DFT results

tetragonal Sr₄SbPBr₂ (I4̄m2) | LDA (VWN) | calculated electronic band gap: 1.06 eV